First-principles data

We ran PBEsol on zinc-blende BeSe (F-43m) (at 12 GPa) and found that its orientation-averaged phonon thermal conductivity at 300 K is 143.4 W m⁻¹ K⁻¹ and its mean phonon thermal conductivity κ$_{ph}$ at 300 K, excluding phonon-isotope scattering is 267.1 W m⁻¹ K⁻¹.
We ran r²SCAN on tetragonal CdCu$_{2}$S$_{2}$ (I4/mmm, no. 139) and found that its mean NN distance is 2.507 Å, its lattice constant a is 3.609 Å, its lattice constant c is 12.74 Å and its ⟨d$_{NN}$⟩ (Cd site, 8-fold coordination) is 3.033 Å.
We ran PBEsol on inverse perovskite Ca$_{3}$PbO and found that its polycrystalline shear modulus in the Voigt-Reuss-Hill approximation is 47.37 GPa, its E$_{VRH}$ is 111.4 GPa, its single-crystal elastic constant C11 is 111.1 GPa, its single-crystal elastic constant C12 is 30.43 GPa, its single-crystal elastic constant C44 is 52.75 GPa and its Poisson's ratio from the Hill-averaged bulk and shear moduli is 0.176.
When cubic TiWIrAl (F$\bar{4}$3m, no. 216) is calculated with optB88-vdW, the calculated energy band gap is 0.00 eV.